{"compound": "near-interface V_Si in the HfO2/SiO2/Si(110) gate stack", "system": "6.5 Å into the Si from interface 4, the lower (110) face of Si against SiO2, at a site bonded to 4 Si", "method": "HSE06", "remark": "one site in one model; this method missed its lab check", "isotropic Si-29 hyperfine coupling constant of the atom with the largest spin density, charge state +1 [MHz]": -250.5}